According to r2SCAN+rVV10 with HSE06 band edges, the rhombohedral MoS2(0001)/SnO(001) heterojunction has a VBM of MoS2 relative to SnO of -0.967 eV and a CBM of MoS2 relative to SnO of 0.202 eV.

According to r2SCAN+rVV10 with HSE06 band edges, the InAs(110)/MnS(100) heterojunction has a VBM of InAs relative to MnS of 0.0369 eV and a CBM of InAs relative to MnS of -2.49 eV.

At the r2SCAN+rVV10 with HSE06 band edges level, the GaP(100)/CaMoO4(001) heterojunction shows a VBM of GaP relative to CaMoO4 of 3.91 eV and a CBM of GaP relative to CaMoO4 of 1.30 eV.

According to r2SCAN+rVV10 with HSE06 band edges, the Ba2PbO4(101)/BaTiF6(11-20) heterojunction has a VBM of Ba2PbO4 relative to BaTiF6 of 4.83 eV and a CBM of Ba2PbO4 relative to BaTiF6 of 0.597 eV.

At the r2SCAN+rVV10 with HSE06 band edges level, the LaInO3(110)/ZnO(11-20) heterojunction shows a VBM of LaInO3 relative to ZnO of -0.264 eV and a CBM of LaInO3 relative to ZnO of 1.56 eV.

At the r2SCAN+rVV10 with HSE06 band edges level, the La2O2S(0001)/LaOS(111) heterojunction, fit 2 shows a VBM of La2O2S relative to LaOS of -0.980 eV and a CBM of La2O2S relative to LaOS of 0.589 eV.

According to r2SCAN+rVV10 with HSE06 band edges, the WS2(0001)/tetragonal BaTiO3(100) heterojunction has a VBM of WS2 relative to BaTiO3 of 1.61 eV and a CBM of WS2 relative to BaTiO3 of -0.167 eV.

According to r2SCAN+rVV10 with HSE06 band edges, P-43m Cu3NbSe4(110) on I-42d CuGaSe2(110) has a VBM of Cu3NbSe4 relative to CuGaSe2 of 0.0429 eV and a CBM of Cu3NbSe4 relative to CuGaSe2 of 0.828 eV.

According to r2SCAN+rVV10 with HSE06 band edges, the MgWO4(110)/cubic C(110) heterojunction has a VBM of MgWO4 relative to C of -2.43 eV and a CBM of MgWO4 relative to C of -2.92 eV.

At the r2SCAN+rVV10 with HSE06 band edges level, the InGaP2(112) [zincblende (110)]/CuAlS2(101) heterojunction, fit 2 shows a VBM of InGaP2 relative to CuAlS2 of 0.501 eV and a CBM of InGaP2 relative to CuAlS2 of -0.853 eV.

At the r2SCAN+rVV10 with HSE06 band edges level, C2/m ZnV2O6(001) on R-3m SrCN2(01-12) shows a VBM of ZnV2O6 relative to SrCN2 of -0.876 eV and a CBM of ZnV2O6 relative to SrCN2 of -1.70 eV.

According to r2SCAN+rVV10 with HSE06 band edges, the ZnSiO3(110)/Ar(111) heterojunction has a VBM of ZnSiO3 relative to Ar of 1.91 eV and a CBM of ZnSiO3 relative to Ar of -2.95 eV.

At the r2SCAN+rVV10 with HSE06 band edges level, Pnma Sn2S3(001) on P63/m Si3N4(10-10) shows a VBM of Sn2S3 relative to Si3N4 of 1.55 eV and a CBM of Sn2S3 relative to Si3N4 of -3.02 eV.

According to r2SCAN+rVV10 with HSE06 band edges, the Ar(110)/CaPtO3(110) heterojunction has a VBM of Ar relative to CaPtO3 of -4.86 eV and a CBM of Ar relative to CaPtO3 of 2.44 eV.

At the r2SCAN+rVV10 with HSE06 band edges level, the MgPSe3(0001)/InGaO3(0001) heterojunction shows a VBM of MgPSe3 relative to InGaO3 of 1.07 eV and a CBM of MgPSe3 relative to InGaO3 of 0.779 eV.

According to r2SCAN+rVV10 with HSE06 band edges, the PbS(100)/Li3P(0001) heterojunction, fit 4 has a VBM of PbS relative to Li3P of 0.0251 eV and a CBM of PbS relative to Li3P of -0.816 eV.

According to r2SCAN+rVV10 with HSE06 band edges, the CdBr2(0001) [4H polytype]/CuInSe2(101) heterojunction has a VBM of CdBr2 relative to CuInSe2 of -2.27 eV and a CBM of CdBr2 relative to CuInSe2 of 0.873 eV.

According to r2SCAN+rVV10 with HSE06 band edges, the OsSi(110)/cubic ZnS(110) heterojunction has a VBM of OsSi relative to ZnS of 2.08 eV and a CBM of OsSi relative to ZnS of -0.528 eV.

At the r2SCAN+rVV10 with HSE06 band edges level, the AuI(001)/InP(100) heterojunction shows a VBM of AuI relative to InP of -0.821 eV and a CBM of AuI relative to InP of -0.101 eV.

At the r2SCAN+rVV10 with HSE06 band edges level, the La2Hf2O7(110)/GaP(110) heterojunction shows a VBM of La2Hf2O7 relative to GaP of -2.66 eV and a CBM of La2Hf2O7 relative to GaP of 1.04 eV.

At the r2SCAN+rVV10 with HSE06 band edges level, Fm-3m PbSe(110) on Fm-3m CaF2(110) shows a VBM of PbSe relative to CaF2 of 5.13 eV and a CBM of PbSe relative to CaF2 of -4.05 eV.

At the r2SCAN+rVV10 with HSE06 band edges level, the ScPtSb(100)/Sr2ZnN2(001) heterojunction, fit 2 shows a VBM of ScPtSb relative to Sr2ZnN2 of 0.603 eV and a CBM of ScPtSb relative to Sr2ZnN2 of -0.241 eV.

At the r2SCAN+rVV10 with HSE06 band edges level, the Ag2O3(010)/WSe2(0001) heterojunction shows a VBM of Ag2O3 relative to WSe2 of -0.906 eV and a CBM of Ag2O3 relative to WSe2 of -0.621 eV.

At the r2SCAN+rVV10 with HSE06 band edges level, the Te3SeO8(001)/CaSO4(001) heterojunction shows a VBM of Te3SeO8 relative to CaSO4 of 0.873 eV and a CBM of Te3SeO8 relative to CaSO4 of -3.43 eV.